Calculated properties

r2SCAN meta-GGA run on manganese scandium oxide (MnSc2O4) [Imma] finished: total magnetic moment per atom = 0.0 Bohr magnetons per atom